At the r2SCAN+rVV10 level, trigonal In2Pt2Te5 (P-3m1, no. 164) shows a formation energy of -0.42 eV per atom.